Simulation summary

[SevenNet-0 (machine-learned potential)] hcp Pd (P63/mmc) (remark: without LO-TO splitting): ω_max(Γ) = 167 1/cm